{"formula": "Bi1 O19 Ta7", "sg": "P-6c2", "xc": "r2SCAN with independent particles and HSE06's gap", "Abbe number Vd": 24.5, "difference in optical absorption threshold between polarizations [eV]": 0.02, "IPA optical dielectric constant": 4.99, "theoretical maximum solar cell efficiency for a film 500 nm thick [%]": 0.0, "α(589 nm) [per μm]": 0.00}